First-principles data

wurtzite AlN (P63mc), C on N's site next to Ca on Al's site, charge +1, spin 1/2, about Cs symmetry, nucleus: Ca with 3 N at 2.17 to 2.23 Å and 1 C at 2.31 Å, part of the defect, 2.23 Å from the atom with the most spin; PBEsol on HSE06 geometries (remark: this charge is never the stable one; rough, as it's sensitive to the k-mesh; the isotropic part lacks core polarization); isotropic ⁴³Ca hyperfine coupling a: 10.4 MHz; axial ⁴³Ca hyperfine coupling b (A∥ = a + 2b): -7.54 MHz
C-type yttria, Ge–Ca defect pair (Ge_Y–Ca_Y), charge +1, spin 1/2, on the Y site with 6 O at a mean 2.28 Å and the Y site with 6 O at a mean 2.28 Å, about C1 symmetry, nucleus: Ca with 6 O at 2.32 to 2.60 Å, part of the defect, 2.38 Å from the atom with the most spin; PBEsol on HSE06 geometries (remark: the isotropic part lacks core polarization); isotropic ⁴³Ca hyperfine coupling a: 2.31 MHz; axial ⁴³Ca hyperfine coupling b (A∥ = a + 2b): -0.10 MHz
β-Ga2O3 (C2/m), Ca on Ga's site next to Si on Ga's site, charge +1, spin 1/2, on the Ga site with 4 O at a mean 1.84 Å and the Ga site with 6 O at a mean 2.00 Å, about C1 symmetry, nucleus: Ca with 6 O at 2.18 to 2.32 Å, part of the defect, 2.32 Å from the atom with the most spin; r²SCAN on HSE06 geometries (remark: the isotropic part lacks core polarization); isotropic ⁴³Ca hyperfine coupling a: 2.61 MHz; axial ⁴³Ca hyperfine coupling b (A∥ = a + 2b): -0.18 MHz
sapphire (aluminum oxide), La–Ca defect pair (La_Al–Ca_Al), charge 0, spin 1/2, about C1 symmetry, nucleus: Ca with 6 O at 2.03 to 2.47 Å, part of the defect, 2.47 Å from the atom with the most spin; DD-PBE0 on HSE06 geometries (remark: the isotropic part lacks core polarization); isotropic ⁴³Ca hyperfine coupling a: 4.65 MHz; axial ⁴³Ca hyperfine coupling b (A∥ = a + 2b): -0.20 MHz
monoclinic hafnia (P21/c), S–Ca defect pair (S_O–Ca_Hf), charge +1, spin 1/2, on the O site with 3 Hf at a mean 2.08 Å, about C1 symmetry, nucleus: Ca with 6 O at 2.15 to 2.42 Å and 1 S at 2.68 Å, part of the defect, 2.68 Å from the atom with the most spin; r²SCAN on HSE06 geometries (remark: this charge is never the stable one; the isotropic part lacks core polarization); isotropic ⁴³Ca hyperfine coupling a: -0.61 MHz; axial ⁴³Ca hyperfine coupling b (A∥ = a + 2b): -0.94 MHz
wurtzite gallium(III) nitride, Sn–Ca defect pair (Sn_Ga–Ca_Ga), charge +1, spin 1/2, about C1 symmetry, nucleus: Ca with 5 N at 2.19 to 2.96 Å, part of the defect, 2.24 Å from the atom with the most spin; PBEsol on HSE06 geometries (remark: the isotropic part lacks core polarization); isotropic ⁴³Ca hyperfine coupling a: 3.39 MHz; axial ⁴³Ca hyperfine coupling b (A∥ = a + 2b): -5.30 MHz